crystal	symmetry	experiment	functional	remark	heat of formation [eV per atom]
Hg2Mg2Se3Te	P3m1, no. 156	-	r2SCAN+rVV10	-	-0.73
C2Ge7Si3	P3m1, no. 156	-	DFT (PBEsol)	-	0.42
Cd4SbAsI2	I-4	-	DFT-LDA	doubtful: it includes the strain energy of another functional's geometry	-0.28
calcium difluoride (CaF2)	Pnnm, no. 58	CaF2 (fluorite, Fm-3m): formation enthalpy -1228 kJ/mol (298.15 K)	PET-MAD-S 1.6 (machine-learned potential)	-	-4.18
Cu3Ga2LaO6	C2/m, no. 12	-	vdW-DF-cx	-	-1.65
MgHfZrPd	P4mm	-	HSE06 hybrid DFT	doubtful: it includes the strain energy of another functional's geometry	-0.47
IrCuZnAl	I-4m2	-	DFT (PBEsol)	-	-0.39
C2TaV	P4mm, no. 99	-	MS2	doubtful: it includes the strain energy of another functional's geometry	-0.47
CaInSSe	R3m, no. 160	-	r2SCAN meta-GGA	-	-1.33
MgO4Sc2	Fd-3m, no. 227	-	BLYP	-	-3.62
Cd5S2Se3	R-3m, no. 166	-	SevenNet-0 (machine-learned potential)	-	-0.49
Al3InPAsSb2	Cm	-	MACE-MPA-0 (machine-learned potential)	-	-0.27
HfPt3S3Se5	Pm, no. 6	-	r2SCAN meta-GGA	doubtful: it includes the strain energy of another functional's geometry	-0.72
Na3Ag3SbAs	R3m	-	HSE06 hybrid DFT	-	-0.32
Ti3W5	I-4m2, no. 119	-	HSE06 hybrid DFT	doubtful: it includes the strain energy of another functional's geometry	0.01
Sc3Co6Cd2In	C2/m	-	DFT (PBEsol)	-	-0.10
C4HfTi2W	R3m, no. 160	-	HSE06 hybrid DFT	-	-0.75
Co3Fe2Pd	P4mm, no. 99	-	DFT (PBEsol)	-	0.06
F6RhSb	R-3, no. 148	-	DFT (PBEsol)	-	-1.86
Cd2GeN4Sn	I-4, no. 82	-	WC	-	0.06
BAl6N6As	R3m	-	r2SCAN+SOC	doubtful: it includes the strain energy of another functional's geometry	-1.11
AlCs2F6Rb	Fm-3m, no. 225	-	HSE06 hybrid DFT	doubtful: it includes the strain energy of another functional's geometry	-3.29
Cu2NaSe4V	P-42m, no. 111	-	r2SCAN+SOC	-	-0.73
AlGa2P3	Cmc21, no. 36	-	optPBE-vdW	-	-0.52
BCo2SiZr	I4mm, no. 107	-	TM	-	-0.79
TaVFe4Ga2	I4/mmm	-	DFT-LDA	doubtful: it includes the strain energy of another functional's geometry	-0.34
CaGa2Pd4Y	P-6m2, no. 187	-	DFT-LDA	doubtful: it includes the strain energy of another functional's geometry	-0.82
Ti2Pt3	C2/m	-	HSE06 hybrid DFT	-	-1.04
KNaCdS2	I-4m2	-	SCAN+rVV10	-	-1.11
Al2AsIn2Sb3	P-4m2, no. 115	-	DFT-LDA	-	-0.16
Hf6MoSi4V	C2/m, no. 12	-	r2SCAN meta-GGA	-	-0.46
MoNiTi	I4mm, no. 107	-	DFT (PBEsol)	-	-0.14